1. Al$_2$CrFe$_5$ (space group I4/mmm): PET-OMat-S (machine-learned potential) cell volume per atom 11 Å³ per atom